At the LAK on r2SCAN geometries level, an O atom (neighbours Ga at 1.85 Å (which has 4 O), Ga at 1.95 Å (5 O), In at 2.11 Å (4 O); 2.51 Å from the defect) at an O vacancy (charge +1; the missing O was bonded to 3 In and 1 Ga; nearest metals In at 2.1 Å, In at 2.2 Å, In at 2.3 Å, Ga at 2.3 Å and Ga at 3.3 Å) in InGaZnO₄ with an amorphous structure (remark: a learned potential made the glass; it may ionize in a larger cell; this form is never the stable one in HSE06) shows a s-projected atomic spin population (PAW sphere) of 0.007 electrons and a p-projected spin density integrated over the atomic PAW sphere of 0.034 electrons.